According to r2SCAN, ScHfCo$_{2}$ (P4/mmm) has a Hf–Co nearest-neighbor distance of 2.70 Å and a Sc–Co nearest-neighbor distance of 2.77 Å.
At the r²SCAN+U+rVV10 level, Fr$_{4}$FeSbCl$_{12}$ (P4/mmm) shows a Sb–Cl nearest-neighbor distance of 2.40 Å, a Fe–Cl nearest-neighbor distance of 2.41 Å and a Fr–Cl nearest-neighbor distance of 3.52 Å.